Simulation summary

compound, symmetry, theory, remark, result
tetragonal ordered GaP0.8As0.2, I-4m2, PET-OMAD-S (machine-learned potential), -, ΔEf -0.38 eV per atom
rhombohedral Zn2Al3, R-3m, r²SCAN, doubtful: two programs disagree under PBEsol, c lattice constant 34.03 angstrom
trigonal VPtTe4, P-3m1, rVV10, without LO-TO splitting, highest optical phonon frequency at Γ 210 cm⁻¹
monoclinic Zr2PSe2, C2/m, HSE06+D3(BJ), -, V/N 20.9 Å3/atom